Calculated properties

## surface reaction CC(O)CC(C)O_ads → CC(O)CCO_ads + C_ads over Mo(321)
r²SCAN+rVV10//rev-vdW-DF2 results
remark: not checked against measurements
reaction energy for separately adsorbed reactants and products: -0.09 eV

## clean ruthenium (0001) surface, reaction [C5H7O2]* + MoCl5 → Cl* + [C5H7O2]MoCl4* at a full inhibitor layer of acetylacetone (enol) (bound by Hacac → C5H7O2* + ½ H2; 2.5 per nm²), in-plane cell area 1.57 nm²
optB88-vdW//r²SCAN+rVV10 results
remark: not checked against measurements
adsorbed-product state energy with respect to the isolated reactants: -2.19 eV